- Fe₂NiP in #82: DFT (r2SCAN) average Bader volume per Fe atom 10.8 Å3, average Bader volume per Ni atom 10.1 Å3, average Bader volume per P atom 13.4 Å3
- Ba₂NiAgZn₆ in #225: DFT (r2SCAN) average Bader volume per Ba atom 28.2 Å3, average Bader volume per Ni atom 16.1 Å3, average Bader volume per Ag atom 23.7 Å3, average Bader volume per Zn atom 21.9 Å3
- La₁₂Zn₅Sn in #71: DFT (r2SCAN) average Bader volume per La atom 31.1 Å3, average Bader volume per Zn atom 28.4 Å3, average Bader volume per Sn atom 46.6 Å3
- HfTi5Pd6 in Cmmm: DFT (r2SCAN) average Bader volume per Hf atom 13.9 Å3, average Bader volume per Ti atom 10.9 Å3, average Bader volume per Pd atom 20.3 Å3
- Y₃Mg₃Ir₂Ag in #189: DFT (r2SCAN) average Bader volume per Y atom 16.4 Å3, average Bader volume per Mg atom 7.5 Å3, average Bader volume per Ir atom 39.2 Å3, average Bader volume per Ag atom 41.1 Å3
- Ca₂YGa₈ in #71: DFT (r2SCAN) average Bader volume per Ca atom 14.6 Å3, average Bader volume per Y atom 17.5 Å3, average Bader volume per Ga atom 22.6 Å3
- Zr₄InSnC₂ in #187: DFT (r2SCAN) average Bader volume per Zr atom 14.4 Å3, average Bader volume per In atom 29.4 Å3, average Bader volume per Sn atom 28.9 Å3, average Bader volume per C atom 15.0 Å3
- SrCa2AuN in P4/mmm: DFT (r2SCAN) average Bader volume per Sr atom 19.8 Å3, average Bader volume per Ca atom 15.3 Å3, average Bader volume per Au atom 49.0 Å3, average Bader volume per N atom 20.3 Å3
- Y₅Rh₂O₁₂ in #12: DFT (r2SCAN) average Bader volume per Y atom 12.5 Å3, average Bader volume per Rh atom 10.3 Å3, average Bader volume per O atom 13.8 Å3
- BaAg2In10 in Fmmm: DFT (r2SCAN) average Bader volume per Ba atom 30.2 Å3, average Bader volume per Ag atom 21.1 Å3, average Bader volume per In atom 26.7 Å3
- MoP₂O₇ in #4: r2SCAN+U average Bader volume per Mo atom 10.6 Å3, average Bader volume per P atom 2.8 Å3, average Bader volume per O atom 16.2 Å3
- Rb₂TlRhBr₆ in #225: r2SCAN+rVV10 average Bader volume per Rb atom 32.1 Å3, average Bader volume per Tl atom 26.2 Å3, average Bader volume per Rh atom 14.6 Å3, average Bader volume per Br atom 37.6 Å3